crystal	space group	case	functional	remark	result	experiment
Hf6GaBi2	P-62m	-	rev-vdW-DF2	-	electronic DOS in a window of about ±0.4 eV centered on the Fermi energy 0.385 states/eV per atom	-
FeCo2Pt5Ni2(110) slab	P4/mmm, #123	film thickness 7.6 Å	DFT-PBEsol	-	γ_surf 2.51 J m⁻²	-
Mo3Se4	R-3, #148	-	hybrid DFT (HSE06)	-	calculated widest band gap in the vicinity of the Fermi level 1.334 eV; calculated highest occupied to lowest unoccupied eigenvalue gap 0.062 eV	band gap = 0 eV (Chevrel phase, a metal, no gap)
BaNiO2	Cmcm, #63	-	GAM	doubtful: it includes the strain energy of another functional's geometry	E_form -1.44 eV per atom	-
WMo2CrN4	P3m1, #156	Sn substituting for Cr (site 1 of 2), 16.7% Sn-doped	DFT (r2SCAN)	doubtful: this method may have relaxed the cell to another structure than the given one	electronic DOS in a window of about ±0.4 eV centered on the Fermi energy 0.311 states/eV per atom; spin polarization near E_F 5.16 %; M_tot per cell 15.18 μB; maximum local spin moment 3.035 μB	-
Na2CdSiSe4	I-4, #82	-	DFT (r2SCAN)	-	conduction-band effective mass 0.25 m0	-
Y3CuAl3Ge2	P-62m	-	PET-OMAD-S (machine-learned potential)	-	mean atomic volume 19.1 A^3/atom	-
MnReAu2Ga4	C2/m	-	MACE-MPA-0 (machine-learned potential)	-	mean atomic volume 16.3 A^3/atom	-